crystal; space group; case; functional; remark; formation energy [eV]
Zn₅MgS₃Te₃; P3m1; Zn_Te⁰ center (site 1 of 3), pure-element reservoirs, 36-atom supercell; PBEsol; -; 3.28
Zr3S2Se4; -; neutral S-on-Se antisite (site 2 of 2) in a sheet, 27-atom cell, from the pure elements; HSE06; doubtful: it includes the strain energy of another functional's geometry; -0.25
Zn₂SSe; Pmc2₁; V_Zn⁰ center (site 4 of 4), pure-element reservoirs, 32-atom supercell; PBEsol; -; 3.55
Ba2RuAlO6; R-3m; neutral Al vacancy (site 2 of 2), 40-atom cell, from the pure elements; MS0; "not the ground state; doubtful: it includes the strain energy of another functional's geometry"; 8.51
CdNaSbS₃; C2/c; V_S⁰ center (6-fold site), pure-element reservoirs, 24-atom supercell; PET-OMat-S (machine-learned potential); -; 1.91
thiogallate-type Al₂CdS₄; -; V_Al⁰ center (site 1 of 2), pure-element reservoirs, 35-atom supercell; r²SCAN; doubtful: it includes the strain energy of another functional's geometry; 6.43
Mn₂MgP₂O₈F₂; P1; V_Mn⁰ center (site 2 of 2), pure-element reservoirs, 30-atom supercell; LDA; doubtful: it includes the strain energy of another functional's geometry; 6.12
Mo₂W₃Ta₂; C2/m; V_Ta⁰ center, pure-element reservoirs, 28-atom supercell; r2SCAN+D3(BJ)-ATM+SOC; doubtful: it includes the strain energy of another functional's geometry; 4.10
CaZnO2; Pnma; neutral O vacancy (6-fold site), 32-atom cell, from the pure elements; r2SCAN+D3(BJ)-ATM; doubtful: it includes the strain energy of another functional's geometry; 5.25
ZnKSb; P-6m2; V_Zn⁰ center, pure-element reservoirs, 24-atom supercell; vdW-DF; doubtful; 1.08
AuTi₃C; Pm-3m; V_Ti⁰ center, pure-element reservoirs, 40-atom supercell; HSE06; doubtful: it includes the strain energy of another functional's geometry; 4.19
GaIn₇As₇Sb; Cm; Gaᵢ⁰ center, pure-element reservoirs, 32-atom supercell; PBEsol; -; 1.67
Na4TiO4; P-1; neutral O vacancy (site 3 of 4), 36-atom cell, from the pure elements; r²SCAN; -; 6.06
In2HfSe3; P21/m; neutral Hf vacancy, 48-atom cell, from the pure elements; optPBE-vdW; doubtful: it includes the strain energy of another functional's geometry; 4.20
AlIn₃Ag₄Sr₂; P-4m2; V_Sr⁰ center, pure-element reservoirs, 30-atom supercell; PBEsol; -; 3.03
TaPO₅; P4/nmm; V_Ta⁰ center, pure-element reservoirs, 28-atom supercell; r2SCAN+rVV10; -; 20.52
Zr6CoSn2; P-62m; neutral Co-on-Zr antisite (14-fold site), 27-atom cell, from the pure elements; MACE-MPA-0 (machine-learned potential); -; 1.53
BiAgTe₂; R-3m; V_Te⁰ center, pure-element reservoirs, 28-atom supercell; HSE06; doubtful: it includes the strain energy of another functional's geometry; 1.75
Ba5Bi2P; P-1; neutral Bi vacancy, 32-atom cell, from the pure elements; r²SCAN; -; 3.47
AlLuSi; Cmcm; V_Al⁰ center, pure-element reservoirs, 36-atom supercell; PET-OMAD-S (machine-learned potential); -; 1.31
Sn₃AgAu₄Sr₂; P-4m2; Au_Sn⁰ center (4-fold site), pure-element reservoirs, 30-atom supercell; HSE06; doubtful: it includes the strain energy of another functional's geometry; 0.79
Ti6PtNiSi8; Pm; neutral Ni-on-Si antisite (site 7 of 8), 32-atom cell, from the pure elements; r²SCAN; -; -0.13
GaRu₅Zr₄; P4/mmm; V_Ga⁰ center, pure-element reservoirs, 40-atom supercell; PBEsol; -; 3.34
Sn₂Hf₃Se₅Te₅; P1; Teᵢ⁰ center, pure-element reservoirs, 30-atom supercell; SevenNet-0 (machine-learned potential); doubtful: it includes the strain energy of another functional's geometry; 1.21